Simulation summary

With rev-vdW-DF2, we obtain for surface-bound TaBr on aluminum-terminated Al3Ta(110) a nearest-neighbour Ta_ads–Al_surf distance of 2.63 Å and a Ta–Br bond length in the adsorbate of 2.43 Å.